According to DD-r²SCANH with spin-orbit coupling, AgBi5Nb4O18 (Cm, no. 8) has a calculated band gap of 3.68 eV.
At the the study of a defect (r²SCAN+rVV10, against HSE06's band edges) level, germanium substituting for selenium (GeSe) in HgZn3Se4 (Pmn21, no. 31) shows a defect formation energy at mid-gap under the most favorable growth conditions of 2.06 eV and a formation energy of the defect on its preferred site (Fermi level at midgap, most favourable chemical potentials) of 2.06 eV.
According to PBEsol, β-Nb2N (P-31m, no. 162) has a shear modulus G of 140 GPa and a tensile modulus of 360 GPa.
At the r²SCAN level, a Ti4NbN4(001) slab (I4/m, no. 87) shows a molecular NH3 adsorption energy (DFT, r2SCAN) of -0.85 eV.
At the r²SCAN+rVV10 level, a CdZn2Se3(010) slab (Cmc21, no. 36) shows a surface energy of 0.48 J m⁻².
According to r²SCAN+rVV10, the (013) surface of alpha'-Sr2SiO4 (Pnma) has a surface energy of 1.17 J m⁻².
At the r²SCAN level, La31Sc (Pm-3m, no. 221) shows a formation energy of 0.00 eV/atom.
According to HSE06, MgCdTe2 (P-4m2) has a calculated band gap of 2.36 eV.
According to band alignment in G0W0 (on r²SCAN's bands), the (11-20) surface of Mg3MoO6 (R-3) (remark: from the mean of two faces 0.6 eV apart; about 0.7 eV less on a face of like energy) has a quasiparticle ionisation energy (IE) from G_0W_0 of 7.85 eV and an electron affinity χ of the lowest-energy surface from G_0W_0 of 3.43 eV.
According to r²SCAN, carbon at an interstitial site (C_i) in Sr4Pd5Zn3 (P-6m2, no. 187) (remark: with one Pd atom pushed out of its site) has a relaxation volume of one C interstitial of -2.1 Å³.
At the r²SCAN level, a TaMn3(10-10) slab (P3m1, no. 156) shows a surface energy of 2.27 J m⁻².
According to HSE06, La36CrMo5O72 (P-1, no. 2) has a calculated band gap of 2.21 eV.
According to r²SCAN+rVV10, a TbGaI(0001) slab (P-3m1, no. 164) has a surface energy of 0.12 J m⁻².
According to r²SCAN+rVV10, Ni2CrTe3 (P21/m, no. 11) has a largest site-resolved magnetic moment of 2.94 μB, a saturation magnetisation μ_0M_s of 0.00 T, a magnitude of the spin polarization at the Fermi level of 0.00 % and an energy gain of the FM state over the most stable alternative spin configuration of -12 meV per magnetic atom.
At the r²SCAN level, silver at an interstitial site (Ag_i) in orthorhombic BaSiO3 shows a single-atom silver binding energy in the host of -3.77 eV, a relaxation volume of one Ag interstitial of 29.4 Å³ and a change in total cell magnetisation on addition of one silver atom of 1 μB.
At the HSE06 level, CaBi2O4 (C2/c, no. 15) shows a calculated smallest direct band-gap energy Eg,dir of 3.72 eV and a calculated band gap with SOC of 3.56 eV.
At the r²SCAN level, Ti5TaC5 (Cm, no. 8) (slab: large) (remark: −2.49 eV on another face) shows a r²SCAN adsorption energy of F of -2.25 eV.
At the r²SCAN+rVV10 level, La2InTe (Cmcm, no. 63) shows a shear modulus G of 28 GPa and a tensile modulus of 72 GPa.
At the RPBE level, a Pt6Si5(100) slab (P21/m, no. 11) shows an E_ads(H) from RPBE of -0.725 eV, a ΔE_ads(CO) at the RPBE level of -1.15 eV and a RPBE-calculated ΔE_ads(H) − ΔE_ads(CO) of 0.43 eV.
According to evGW0, SrHfGeO5 (C2/c, no. 15) has a calculated band gap of 6.64 eV.
At the r²SCAN level, PrPa2O6 (Immm, no. 71) (remark: 4f levels left out) shows a calculated band gap of 0.00 eV.
According to r²SCAN, a FeCoB(100) slab (Fmmm, no. 69) has a work function φ of 5.04 eV.
At the r²SCAN level, MnPt6Sb (Fm-3m, no. 225) shows a total magnetic moment per atom of 0.00 μB/atom.
At the r²SCAN level, a rock-salt TiC(310) slab (remark: on (310), with the saddle 0.94 eV below the gas) shows an Ea(H2O(g) dissociative adsorption, r2SCAN) of 0.00 eV.